First-principles data

The etch step (*Si)SiF3 + H2O(g) → *SiH + SiF3(OH)(g) (H2O breaking the last Si-Si back bond; once the site has reacted with 2 F2) on (2×1)-reconstructed Si(100) surface with each dimer atom capped by a single F (1.18 nm² cell) was studied in r²SCAN+rVV10 (remark: the saddle covers only a later part of the step), where its difference in outward supercell dipole between the transition state and the starting surface (TS minus surface) equals 0.86 e Å, its charge q on the reacting O at the TS geometry by Hirshfeld partitioning equals -0.11 e and its charge q on the reacting H at the TS geometry by Hirshfeld partitioning equals 0.14 e.